Computed values

compound, space group, system, functional, remark, result
cubic AlPt, P2₁3, "free-standing 0.95 nm diameter [100] nanowire, wire stoichiometry Al₁₂Pt₁₂, 24 atoms in the 1D unit cell, temperature 300 K, axial current flow", PBEsol on rescaled r²SCAN geometries, not checked against measurements; very sensitive to the Fermi level, "ballistic conductance G_b 2.85 G₀; specific ballistic conductance G_b/A 0.310 ×10¹⁵ S/m²; Sharvin conductance per unit area relative to the bulk value 1.49; bulk-normalized conductivity (CRTA, same τ as bulk) 0.670"
the second intermediate in the aqueous cleavage of the Ge-Sn bond of GeF3-SnH3 (a cluster model of GeSn) by HF2⁻, -, "3 further explicit waters, etchant at 1 mol/L, associative path; at this point: adduct", B3LYP-D4/C-PCM, -, length of the Ge–Sn bond to the leaving group 2.631 angstrom
gaseous InMe(iBu), -, name: isobutyl(methyl)indium, binary-encounter-Bethe (BEB) theory on Hartree-Fock orbitals with an ωB97M-V threshold, not checked against measurements, total ionization cross section at an incident electron energy of 50 eV 17.4 Å²; total ionization cross section at an incident electron energy of 70 eV 18.3 Å²; total ionization cross section at an incident electron energy of 100 eV 17.7 Å²; total ionization cross section at an incident electron energy of 200 eV 14.1 Å²; total ionization cross section at an incident electron energy of 500 eV 8.33 Å²; total ionization cross section at an incident electron energy of 1000 eV 5.08 Å²
MgO, Fm-3m, "N on O's site, in its lowest form at each charge", HSE, not checked against measurements, "E(-/0) - E_VBM 2.44 eV; pressure coefficient of the energy separation from the VBM up to the (0/-1) level 12 meV/GPa; pressure coefficient of the (0/-1) transition level relative to the conduction band, as depth below the CBM 53 meV/GPa"
interstitial O₂ molecule in In₂O₃ (amorphous), -, "charge -1, as a superoxide ion, with O bonded to In at 2.18 Å, In at 2.30 Å, and O bonded to In at 2.58 Å, In at 2.62 Å", r²SCAN, a learned potential made the glass, "r(O–O) 1.332 angstrom; highest defect-mode frequency in the harmonic, fixed-host approximation 1113 cm-1; mean atoms-in-molecules (AIM) charge of that oxygen -0.42 e"
Hf(NEt2)4 adsorbed on bare Ru(0001), -, "intact molecule, surface coverage 0.63 nm^-2", rev-vdW-DF2, -, shortest adsorbate–surface Hf–Ru distance 2.86 angstrom
α-alumina, -, titanium at an interstitial site, r²SCAN, the spin is unsure; a lower state may be missing, "number of singly occupied orbitals in the 0 charge state 2; on-site magnetic moment of Ti in the 0 charge state, integrated over the PAW sphere 1.51 Bohr magnetons"
Ru-for-Si substitution at the (110) twin boundary of MnP-structure NiSi, -, 1.47 solute atoms/nm², LAK + Landauer transport, the same calculation in r2SCAN missed its lab check on pure metals' clean boundaries; may not be converged, excess specific resistance relative to the clean boundary 0.47 fΩ m²; specific resistance 1.66 fΩ m²; electron reflection coefficient R (mean) 49.8 %; Landauer–Büttiker conductance per unit area 0.3006 ×10¹⁵ S/m²
bare W(110) slab, -, "reaction C4H9* → C4H8 + H* at a full inhibitor layer of butanethiol (bound by BuSH → C4H9* + S* + ½ H2; 2.7 per nm²), lateral cell area: 1.48 nm²", transition-state theory on rev-vdW-DF2//r²SCAN+rVV10, r2SCAN+rVV10 missed its lab check on layers' densities and losses, "Arrhenius activation energy E_a,f of the forward step, T = 250 °C 0.17 eV; log10 of the forward rate constant in s⁻¹ at 250 °C 11.6; lg(k_rev/s⁻¹), T = 250 °C 11.0; Arrhenius activation energy for desorption of the gaseous product at 250 °C 1.09 eV; log10[k_des(product) (s⁻¹)] at 250 °C 7.9"
single gas-phase pair of neutral Na and Pb atoms, -, "zero of energy at infinitely separated atoms, lowest electronic state obtained", scalar-relativistic MP2, not checked against measurements, potential energy of interaction with the atoms 0.35 Å apart 3746.8 eV; potential energy of interaction with the atoms 0.4 Å apart 2630.6 eV; potential energy of interaction with the atoms 0.45 Å apart 1889.8 eV; potential energy of interaction with the atoms 0.5 Å apart 1379.1 eV; potential energy of interaction with the atoms 0.6 Å apart 770.9 eV; potential energy of interaction with the atoms 0.7 Å apart 459.9 eV
gaseous MgFCl, -, name: chlorofluoromagnesium, PBE0-D3(BJ)//ωB97X-D3(BJ), -, vertical IP 11.70 eV
a-SiO₂ with a surface OH coverage of 4.1 per nm², -, "MoOCl4 adsorbed on a full inhibitor layer of butylphosphonic acid (bound by BuPO3H2 + OH* → PC4H10O3* + H2O; 3.4 per nm²), less one molecule per cell,, lateral cell area: 1.45 nm²", transition-state theory on HSE06-D3(BJ)//r²SCAN+rVV10, not checked against measurements; one patch of a glass that a learned potential made; the slab has a lower form; with estimated vibrations, Arrhenius activation energy of molecular desorption at 400 °C 1.53 eV; log10 k_des (k_des in s⁻¹) for desorption of the intact molecule at 250 °C 3.3; log10 k_des (k_des in s⁻¹) for desorption of the intact molecule at 400 °C 6.6; log10 k_des (k_des in s⁻¹) for desorption of the intact molecule at 550 °C 8.7
the reaction Ni(CH2CHCH2)2* → Ni(CH2CHCH2)* + CH2CHCH2* on Al/Ni-terminated NiAl(110), -, -, harmonic transition-state theory on RPBE//rev-vdW-DF2, "the reactant is unbound in this method, so this means little", decadic logarithm of the forward rate coefficient in s⁻¹ at 200 °C 13.0; decadic logarithm of the forward rate coefficient in s⁻¹ at 300 °C 13.1; decadic logarithm of the forward rate coefficient in s⁻¹ at 400 °C 13.1
EI fragmentation SO(OH) + e⁻ → [OH]⁺ + SO + 2e⁻ (gas phase), -, -, B2GP-PLYP-D3(BJ)//ωB97X-D3(BJ), not checked against measurements, thermochemical threshold E_th(0 K) 15.70 eV
gaseous Rh(C4H6)⁺, -, "singlet, cation of: (butadiene)rhodium", ωB97X-D3(BJ), -, min. Rh-C distance (centre to ligand) 2.064 angstrom; center-to-ligand d_max(Rh–C) 2.086 angstrom
gas-phase reaction Al(CH3CH(CH2)CH3)2(acac) → AlH(CH3CH(CH2)CH3)(acac) + CH3C(CH2)CH3, -, acac: acetylacetonate, transition-state theory on ωB97M-V//PBE0-D3(BJ) with Lindemann falloff, this method missed its lab check on main-group rates, log10 of the first-order rate constant in s⁻¹ at 300 °C under 100 Pa of N₂ -5.2